Calculated properties

compound & case & functional & maximum H-Ga-N angle [°] \\
\hline
gaseous GaH3(py)⁺ & doublet, cation of: trihydrido(pyridine)gallium & ωB97X-D3(BJ) & 113 \\